DFT results

Al7P2As5 (R3m) by PET-OMat-S (machine-learned potential) => VRH shear modulus G 41.37 GPa, VRH-averaged elastic modulus E 104.0 GPa, second-order elastic constant C11 133.7 GPa, second-order elastic constant C12 43.64 GPa, second-order elastic constant C13 35.54 GPa, second-order elastic constant C33 143.6 GPa
HfZrS2Se2, ultrathin sheet, lattice fixed to that of ZrPtS2Se2 by PBE => average nearest-neighbor distance 2.564 Å, thickness excluding van der Waals radii 3.331 Å, average Hf-site bond length (6 nearest neighbors) 2.599 Å
CoNi2Si6 (Immm), -1% uniaxial strain along [100] by GFN1-xTB (tight binding) => strain energy E_s 0.375 meV atom⁻¹, axial stress under uniaxial loading (tensile positive) -0.717 GPa
CrTiCN (P4/mmm) by PBE (remark: not the ground state) => total magnetic moment per atom 0.59 μB/atom
Si6C5Ge (P3m1), at 4.5 gigapascals by PBE => density of states within about 0.4 eV of the Fermi energy 0.138 states/eV per atom
Co9TbSi2 (I41/amd) by PBE => formation energy -0.32 eV atom⁻¹
Zn5Mg2O7 (R3m) by rigid-ion Morse (force field) => lowest optical phonon frequency at Γ (imaginary shown as negative) 41.09 cm⁻¹
CoCuAl (P3m1) by WC => calculated E_gap 0.00 eV